Computed values

DFT (PBEsol) gives the face-centered cubic metallic silver(110) surface (thickness t = 8.6 Å) a total DOS at the Fermi energy of 0.347 states/eV per atom.
r2SCAN meta-GGA gives a slab cut parallel to the (010) plane of GeNiPtSi (≈12 Å thick, Pt → Ru substitution at the outermost Pt sites) a total DOS at the Fermi energy of 0.396 states/eV per atom.
revPBE predicts that a (111) film of In (about 9 Å thick, with Sb for the outermost In) (remark: doubtful) has a total DOS at the Fermi energy of 0.387 states/eV per atom.
DFT (PBEsol) gives the B11 CuTi(100) surface (thickness t = 7.7 Å) a total DOS at the Fermi energy of 0.967 states/eV per atom.
r2SCAN meta-GGA predicts that the (001) surface of FeTi2S2Se2 (C2/m) (10.5 Å film) (remark: doubtful) has a total DOS at the Fermi energy of 0.541 states/eV per atom.
DFT (PBE) gives the HgPb2Sn(010) surface (#8) (thickness t = 3.4 Å) (remark: doubtful) a total DOS at the Fermi energy of 0.393 states/eV per atom.
r2SCAN meta-GGA predicts that the face-centered cubic cobalt metal(110) surface (thickness t = 5.0 Å) has a total DOS at the Fermi energy of 1.134 states/eV per atom, a DOS spin polarization near E_F of -69.89 % and a maximum atom-resolved spin moment of 2.060 μB.
r2SCAN meta-GGA gives C2NbSc (#166) a total DOS at the Fermi energy of 0.135 states/eV per atom.
DFT-LDA predicts that a sheet of SnCuO2 (P4mm) (1 layer) has a total DOS at the Fermi energy of 0.232 states/eV per atom.
DFT (PBEsol) predicts that rock-salt aluminium arsenide has a total DOS at the Fermi energy of 0.397 states/eV per atom and an average band velocity magnitude at E_F of 7.432 10⁵ m/s.
DFT (PBE) predicts that the NbSb2Ta(100) surface (#44) (thickness t = 7.3 Å) has a total DOS at the Fermi energy of 0.721 states/eV per atom.
LDA (VWN) gives the (010) surface of NiSi (Pmmn) (8.2 Å film) a total DOS at the Fermi energy of 0.267 states/eV per atom.
SCAN predicts that a 2D sheet of MoTe4W (#6) (2 monolayers) has a total DOS at the Fermi energy of 0.152 states/eV per atom.
DFT-LDA gives the CaHfSi2(010) surface (#38) (thickness t = 4.0 Å) a total DOS at the Fermi energy of 0.913 states/eV per atom.
PW91 predicts that the Nb2Zr(010) surface (#69) (thickness t = 19.7 Å) has a total DOS at the Fermi energy of 1.547 states/eV per atom.
DFT-LDA gives the NiPtSi2(010) surface (#26) (thickness t = 11.7 Å) a total DOS at the Fermi energy of 0.581 states/eV per atom.